Relaxed structures from a DFT study of interstitial H in amorphous In-Si-Zn oxide (In:Si:Zn = 3:1:2)

They can include metastable forms and reference structures, such as a clean host or a free molecule. Learned potentials proposed many of the starting structures, and made any amorphous part.

A periodic cell (HIn30O85Si10Zn20, charge -1), relaxed in HSE06:
146
Lattice="12.3342 0 0 0 12.3342 0 0 0 12.3342" pbc="T T T"
O 2.343 8.466 0.724
O 8.545 5.427 0.814
Zn 1.881 6.575 0.778
In 6.561 4.074 0.94
Zn 0.291 11.144 1.145
O 6.037 11.251 1.093
O 11.173 0.111 1.224
In 11.201 2.299 1.249
Zn 8.114 7.268 1.202
Zn 5.782 9.354 1.285
O 2.576 2.615 1.446
O 11.118 4.466 1.41
O 10.294 7.574 1.424
In 3.9 11.726 1.375
O 7.072 1.373 1.78
In 3.829 4.235 1.912
O 0.034 9.253 2.038
O 1.9 11.68 2.05
O 2.01 5.444 2.328
O 7.091 8.428 2.285
O 4.166 9.705 2.485
Zn 1.7 1.365 2.598
Si 11.282 8.125 2.586
O 9.585 1.889 2.671
Zn 9.225 4.927 2.653
In 2.062 9.452 2.744
O 7.627 3.685 2.832
O 8.535 11.161 2.796
Zn 10.124 12.098 2.817
Si 7.966 2.108 2.891
O 0.022 2.472 2.932
In 0.032 4.841 3.068
In 6.592 11.961 3.07
O 4.573 0.112 3.245
O 12.023 6.945 3.393
O 8.478 6.454 3.645
In 8.335 9.336 3.637
O 10.411 8.913 3.78
O 4.203 4.892 3.863
O 7.557 1.272 4.204
O 10.414 4.284 4.159
O 2.865 7.988 4.197
In 4.936 8.821 4.206
Zn 2.621 5.992 4.263
O 6.541 10.282 4.447
O 2.058 1.192 4.466
O 10.903 0.016 4.575
In 10.87 2.219 4.554
O 1.593 10.615 4.606
O 5.95 7.093 4.656
O 0.922 4.672 4.938
Si 7.527 6.838 4.86
In 3.376 12.006 4.889
Zn 0.515 12.285 5.172
In 5.446 4.632 5.393
O 8.269 8.157 5.522
In 1.847 2.954 5.692
In 10.879 8.146 5.667
O 4.135 10.17 5.699
O 0.021 1.902 5.929
O 3.935 2.997 5.875
O 7.52 5.523 5.893
In 2.253 9.072 5.927
In 9.521 4.746 5.98
O 5.036 0.527 6.091
Zn 7.851 1.538 6.093
Zn 9.894 11.688 6.14
O 9.491 2.607 6.216
O 6.391 2.868 6.319
O 2.631 5.7 6.344
O 0.52 7.957 6.317
In 6.097 11.096 6.35
Zn 0.588 5.93 6.524
Si 5.001 2.057 6.641
O 10.79 6.287 6.617
O 8.003 12.007 6.689
O 10.087 9.736 6.807
O 2.097 12.32 6.92
O 5.165 5.745 7.158
Si 3.622 6.184 7.496
O 3.452 7.805 7.505
O 6.218 9.464 7.538
O 11.293 12.157 7.464
In 8.225 9.108 7.606
O 1.669 2.873 7.808
O 1.719 9.887 7.813
In 0.271 1.356 7.929
O 9.084 4.697 8.091
O 4.723 2.086 8.22
Zn 9.482 2.772 8.221
In 7.135 5.735 8.199
Si 2.307 11.34 8.183
Zn 0.784 8.231 8.352
O 8.462 7.282 8.476
O 0.313 6.305 8.674
Zn 3.189 3.236 8.787
In 4.481 9.052 8.781
In 10.848 10.712 8.809
O 3.807 11.113 8.756
O 3.209 5.433 8.905
In 10.382 6.278 8.908
O 11.283 2.587 9.033
O 8.184 1.791 9.202
O 8.81 10.347 9.303
O 11.753 9.012 9.395
O 1.384 12.066 9.357
O 6.232 4.497 9.497
Zn 7.91 12.076 9.615
In 6.122 2.449 9.76
O 5.59 7.267 9.817
O 6.12 0.331 10.155
In 1.337 5.604 10.34
O 2.947 8.508 10.336
O 5.798 9.782 10.31
O 10.814 4.764 10.448
O 11.374 12.098 10.384
O 4.005 3.197 10.547
Si 11.561 3.322 10.457
In 4.623 5.38 10.588
Zn 4.586 11.537 10.571
O 0.795 3.575 10.78
O 10.118 7.293 10.759
Zn 8.964 8.929 10.839
Si 0.6 11.959 10.825
Si 5.994 8.331 10.999
Zn 8.854 2.079 11.064
O 8.521 0.202 11.534
In 11.847 8.682 11.46
O 10.702 2.469 11.59
H 6.907 5.904 11.593
O 0.708 10.551 11.638
O 1.157 0.849 11.696
O 7.072 2.699 11.73
O 2.889 5.618 11.708
O 7.418 8.183 11.727
In 2.779 2.134 11.816
Si 3.293 8.965 11.835
O 0.264 6.758 11.899
O 3.534 10.559 11.939
O 10.233 9.819 11.982
Zn 10.14 11.691 12.002
O 6.087 5.747 12.072
O 4.346 0.757 12.162
O 4.831 8.3 12.199
In 6.556 0.591 12.258
In 10.519 5.891 12.297
